When Y2ZnGa in Amm2 is calculated with HSE06 (remark: without LO-TO splitting), the maximum zone-center phonon frequency (no LO-TO splitting) is 193 cm^-1.